Computed values

We ran r2SCAN+rVV10 on CO2 adsorbed on a free monolayer of WSe2 (coverage 0.66 per nm², intact) and found that its shortest nonbonded C···Se distance between adsorbate C and surface Se is 3.51 angstrom and its largest change in carbon-oxygen bond length on adsorption is 0.001 angstrom.